DFT results

H interstitial in an amorphous Ga-Zn mixed oxide (Ga:Zn = 1:5 by moles of metal), 150-atom model no. 2 by DD-PBE0 (remark: a learned potential made the glass; the activation energy is too high, to judge by measurements) => long-range migration barrier from the deepest site (charge +1) 1.39 eV
amorphous SiOCN with 11% H (modelled as Si40O40N18C10H14), one Ne atom, at one cell's bottleneck, in a ring of 9 Si, 6 N and 3 O atoms, centred 1.61 Å from the nearest atom of the undisturbed glass, closest contact Ne to H 1.99 Å by r2SCAN+rVV10 (remark: not checked against measurements; the glass is a bond-switching model) => barrier to permeation (highest point of the easiest path through the glass, relative to the free gas) 0.28 eV, barrier to diffusion (highest point of the easiest path through the glass, relative to the lowest site) 0.43 eV, zero-point correction to the barrier to permeation 0.02 eV
amorphous InGaZnO4, Ga atom (bonded to 5 O; 3.92 Å from the defect) at an O vacancy (charge +2; the missing O was bonded to 2 In and 1 Ga; nearest metals In at 2.3 Å, Ga at 2.9 Å, In at 3.0 Å, Ga at 3.7 Å and Ga at 3.8 Å) by DFT (r2SCAN) (remark: not checked against measurements; a learned potential made the glass; without the cell's charged background, about 0.2 eV higher per unit of positive charge; with the core hole its sign may differ) => initial-state Ga 1s binding-energy shift (relative to its element's mean in the defect-free film) 0.01 eV, initial-state Ga 1s binding-energy shift (relative to the same atom without the defect) -0.04 eV
ordered Ga0.125Al0.875N (space group Cm, No. 8), Cd_Ga, ordered compound, μ_i set to the pure elements by rev-vdW-DF2 with HSE06 band edges (remark: not converged with the cell's size; not checked against measurements) => formation energy with Fermi level in mid gap 3.04 eV, most stable charge with Fermi level in mid gap -1 e
gas-phase dissociation SnMeCl⁻ → SnCl + CH3⁻ by ωB97M-V//ωB97X-D3(BJ) (remark: not checked against measurements) => dissociation energy at 0 K 3.49 eV
dissociation of SiI4* into SiI3* and I* on the Si-terminated (112) surface of tetragonal MoSi2 precovered with 7.3 Si/nm², 1.24 nm² surface supercell by harmonic transition-state theory on r2SCAN+rVV10//rev-vdW-DF2 (remark: the same calculation in rev-vdW-DF2 missed its lab check on clean surfaces' barriers; the surface itself rearranges; the layer rearranges into a lower form than its reference; the search may have missed a lower arrangement of the layer) => log10 of the backward rate constant in s⁻¹ (300 °C, per site at unit coverages) -5.8
Si(100)-(2×1):H with H–Si–Si–H dimers, surface Si atom (bonded to 3 Si, and to Cl of the adsorbate; level with the adsorbate-free surface's top heavy atom) beside the adsorbed product of the step Si-H* + MoCl5 → Si-Cl* + MoHCl4, at a coverage of 0.85/nm² by HSE06 ΔSCF on r2SCAN+rVV10 geometries (remark: the product may have lower forms) => core-level Si 2p3/2 binding energy (from the vacuum level of the adsorbate-free surface, calibrated to one measured line) 104.90 eV, core-level Si 2p3/2 binding-energy shift (relative to the substrate's own line) 0.99 eV
amorphous Si3N4 with NH2 and NH surface densities of 4.3 and 4.3 nm⁻², etch step (*N)3Si(NH2) + HF(g) + NH3(g) → (*N)3SiF + NH3(g) + NH3(g) (HF replacing NH2, with NH3 as the proton's relay), initial d(Si-N) = 1.72, 1.75, 1.77, 1.77 Å at the reacting Si, 1.72 Å bond broken, cell area 1.16 nm² by r2SCAN+rVV10 (remark: this method missed its lab check on barriers; a lower adsorbed state, with the proton already passed, may exist; a proton is already shared or passed in the adsorbed state; its edge-sharing tetrahedra may be unusually reactive; one patch of a glass that a learned potential made; one site of one small amorphous model; the surface is metastable, as it has a lower form) => activation barrier (from the adsorbed state) 1.23 eV
gas-phase DEA reaction IrFCl3 + e⁻ → IrCl3 + F⁻ by r2SCAN-D4//ωB97X-D3(BJ) (remark: not checked against measurements) => thermochemical threshold energy at 0 K 0.29 eV
Pca2₁ HfO2, (001) film, 0% biaxial strain, single domain, axis 1 = long axis, axis 3 ∥ P (fluorite reference) by r2SCAN+rVV10 (remark: not checked against measurements) => elastic constant C44 99 GPa, elastic constant C55 100 GPa, elastic constant C66 143 GPa
SiH3N(C(CH3)(NCH3))(CH3)* → Me-amd* + SiH3* on the Ni/Si-terminated NiSi(111) surface, Me-amd: N,N'-dimethylacetamidinate by harmonic transition-state theory on RPBE//rev-vdW-DF2 (remark: it probably has a faster way to split) => log10 of the forward rate constant in s⁻¹ (200 °C) 6.4, log10 of the forward rate constant in s⁻¹ (300 °C) 7.7, log10 of the forward rate constant in s⁻¹ (400 °C) 8.5, log10 of the backward rate constant in s⁻¹ (300 °C, per site at unit coverages) -3.0, log10 of the reaction probability per collision from the gas (300 °C) -10.4
gas-phase dissociative electron attachment e⁻ + TeCl(NHMe) → TeCl⁻ + NHMe by ωB97M-V//ωB97X-D3(BJ) (remark: not checked against measurements) => thermochemical threshold energy at 0 K -0.16 eV
bare W(110), reaction SiH(NMe2)3 → SiH(NMe2)2* + NMe2* (SiH(NMe2)3 = tris(dimethylamino)silane), 1.13 nm² cell, gas at 10 Pa by transition-state theory on optB88-vdW//r2SCAN+rVV10 (remark: r2SCAN+rVV10 missed its lab check on sticking probabilities; with estimated vibrations) => log10 of the net rate per site in s⁻¹, ignoring competing reactions (150 °C) 4.3, log10 of the net rate per site in s⁻¹, ignoring competing reactions (250 °C) 4.3, log10 of the net rate per site in s⁻¹, ignoring competing reactions (350 °C) 4.2, log10 of the net rate per site in s⁻¹, ignoring competing reactions (450 °C) 2.7
a-SiO2 with a surface OH coverage of 4.1 per nm², reaction O-H* + WCl5 → O-WCl4* + HCl at a full inhibitor layer of (dimethylamino)trimethylsilane (bound by SiMe3(NMe2) + H* → SiC3H9* + C2H7N; 2.8 per nm²), 1.45 nm² surface unit cell by rev-vdW-DF2//r2SCAN+rVV10 (remark: not checked against measurements; one patch of a glass that a learned potential made; the slab has a lower form) => transition-state energy (relative to the separated reactants) 1.84 eV, activation barrier (from the adsorbed state) 2.29 eV, shift of the transition-state energy by the inhibitor (inhibited less uninhibited surface, each at its best site) 2.20 eV, reaction energy (from the separated reactants to the adsorbed products) 1.29 eV, reaction energy (from the separated reactants to the separated products) 0.57 eV
reaction Ti(CH3CH(CH3)O)4(NH)* + H* → Ti(CH3CH(CH3)O)3(NH)* + CH3CH(CH3)OH* on N/Ti-terminated TiN(100) by r2SCAN+rVV10//rev-vdW-DF2 (remark: the same calculation in rev-vdW-DF2 missed its lab check; the saddle is only one stage's, and another may be higher; DFT didn't follow the whole path) => activation barrier from the separately adsorbed reactants 1.15 eV
monoclinic (P21/c) HfO2 with La on 3.12% of the cation sites and Nb on 3.12% of the cation sites, stress-free, one quasi-random Hf30LaNbO64 cell by DFT (PBEsol) (remark: not checked against measurements) => energy relative to the polar Pca21 phase -50.6 meV per formula unit
bare Mo(110), surface Mo atom (bonded to 10 Mo, and to O of the adsorbate; 0.2 Å above the adsorbate-free surface's top heavy atom; one of 2 alike) beside intact adsorbed W(CO)6, coverage 0.89 per nm² by PBEsol ΔSCF on r2SCAN+rVV10 geometries (remark: its lab check passed, but had no case like this; partly dissociated, with a bond stretched by over 18%) => core-level Mo 3d5/2 binding energy (from the Fermi level, calibrated to one measured line) 227.79 eV, core-level Mo 3d5/2 binding-energy shift (relative to the substrate's own line) -0.11 eV
tantalum disilicide (TaSi2) (space group P6422, No. 181), (10-11) slab, outer planes as cut: Si/Si/Si/Si at depths of 0.0/0.6/0.7/1.3 Å by r2SCAN+rVV10//rev-vdW-DF2 (remark: not checked against measurements) => surface energy (at mid-range chemical potentials) 2.44 J/m²
gallium nitride (GaN), v_Ga-O_N, charge 0, spin 1, about Cs symmetry, nucleus: Ga with 4 N at 1.87 to 1.99 Å, 3.3 Å from the atom with the most spin, mean of 2 alike by r2SCAN on HSE06 geometries (remark: the ground state is unsure) => quadrupole coupling eQVzz/h of ⁶⁹Ga -22.5 MHz, net spin on the atom (in its Voronoi cell) -0.002 electrons
polar orthorhombic (Pca21) Hf0.5Zr0.5O2 with Sc on 6.25% of the cation sites and compensating vacancies on 1.56% of the O sites, clamped to the polar phase's (001) plane at -2% biaxial strain, in its own lowest orientation, one quasi-random Hf15Zr15Sc2O63 cell by DFT (PBEsol) (remark: not checked against measurements) => energy relative to the polar Pca21 film -24.3 meV per formula unit
amorphous InGaZnO_x (In/Ga/Zn molar ratio 1/3/2), H atom (of a hydroxyl; nearest O at 0.998 and 1.61 Å; its O has Zn at 1.94 Å (which has 4 O), Zn at 1.98 Å (4 O), Zn at 2.16 Å (4 O)) at interstitial H (charge +1; as a hydroxyl; nearest metals Zn at 2.2 Å, Zn at 2.4 Å, Ga at 2.4 Å, Zn at 2.5 Å and Zn at 2.5 Å) by HSE06 on r2SCAN geometries (remark: such values missed their lab check, which had only other elements; a learned potential made the glass) => quadrupole coupling C_Q of ²H 0.195 MHz, field-gradient asymmetry η 0.02
gas-phase dissociation AlMe(NMe2) → AlMe + NMe2 by B2GP-PLYP-D3(BJ)//ωB97X-D3(BJ) (remark: not checked against measurements) => bond dissociation energy at 0 K 2.44 eV
aqueous-phase scission by HF of the Al–O linkage in the [Al(OH)3–OSi(OH)3]⁻ cluster representing a silicate of aluminum, extra explicit waters: 3, etchant: 1 M, path: new group binds to the metal first by ωB97M-V/C-PCM//B3LYP-D4 (remark: this method missed its lab check; includes the metal's uptake of water; the metal may hold too few waters; forms with a further bridge, which can be much lower, were left out) => Gibbs energy of the reactant complex relative to the separated reactants (25 °C) -9.0 kJ/mol, Gibbs energy of the first transition state relative to the separated reactants (Al-F forms, 25 °C) 26.1 kJ/mol, Gibbs energy of the first intermediate relative to the separated reactants (with the bond whole and a new group other than water on the metal, 25 °C) -51.9 kJ/mol, Gibbs energy of the second transition state relative to the separated reactants (2 H transfers, 25 °C) 14.5 kJ/mol, Gibbs energy of the second intermediate relative to the separated reactants (with the bond whole and a new group other than water on the metal, 25 °C) -10.3 kJ/mol, Gibbs energy of the product complex relative to the separated reactants (25 °C) -27.4 kJ/mol
Ge + Rh system (two neutral atoms in free space), lowest-lying state found, central collision (b = 0), energy in the centre-of-mass frame by scalar-relativistic Hartree-Fock (remark: not checked against measurements) => distance of closest approach (at 1000 eV) 0.623 Å, distance of closest approach (at 3000 eV) 0.4518 Å
3R-molybdenum disulfide, Cl_S, Wyckoff 3a site with 3 Mo neighbours, mean distance 2.40 Å, chemical potentials set to the elemental phases by r2SCAN+rVV10 with HSE06 band edges (remark: not checked against measurements) => formation energy with Fermi level in mid gap 0.78 eV, most stable charge with Fermi level in mid gap 1 e
clean C54 TiSi2(001) surface, Cl atom (bonded to Si, and to Ti of the surface) of intact adsorbed SiMe3Cl, at a coverage of 0.64/nm² by RPBE ΔSCF on r2SCAN+rVV10 geometries (remark: its lab check passed, but had no case like this; the thin slab distorts; the surface is metastable, as it has a lower form; at best metastable, as a reacted form is lower) => core-level Cl 2p3/2 binding energy (from the Fermi level, calibrated to one measured line) 200.69 eV
aqueous reaction H2O + H8Si4 (SMILES [SiH2]1[SiH2][SiH2][SiH2]1) → SiH2(OH)(SiH2SiH2SiH3), 1 molar in pure water, molecules treated as undissociated, explicit solvent omitted by r2SCAN-D4/SMD//B3LYP-D4 (remark: checked against only a few measurements) => Gibbs energy of reaction at 25 °C -90.6 kJ/mol
gas-phase reaction GaMe2(NHEt) → GaHMe2 + HN=CHMe by r2SCAN-D4//PBE0-D3(BJ) (remark: not checked against measurements) => reaction enthalpy at 298 K 141.1 kJ/mol
HBr adsorbed on Si-terminated Mo5Si3(110) by rev-vdW-DF2 => zero-point energy change on adsorption -0.02 eV, net Bader charge on the adsorbate -0.25 e, work function change on adsorption (one adsorbate per 1.01 nm²) 0.41 eV, highest harmonic wavenumber of the adsorbate 1256 cm-1
the gas-phase dissociation SiMe2F(NHSiMe3)⁺ → SiMe2F⁺ + NHSiMe3 by ωB97M-V//ωB97X-D3(BJ) (remark: not checked against measurements) => dissociation energy at 0 K 3.23 eV
amorphous indium-zinc oxide (5:1 In:Zn), O atom (bonded to 4 In at 2.15 to 2.24 Å), quenched structure 1, no defects by r2SCAN with semicore states (remark: such values missed their lab check; a learned potential made the glass) => quadrupole coupling C_Q of ¹⁷O 2.94 MHz
gas-phase abstraction Pt(CH3)2(cod) + H → Pt(cyclo[CH2CH2CHCHCH2CHCHCH])(CH3)2 + H2, cod: 1,5-cyclooctadiene by ωB97X-D3(BJ) => reaction entropy at 298 K and 1 bar 31.9 J/(mol K), zero-point contribution to the reaction enthalpy -10.8 kJ/mol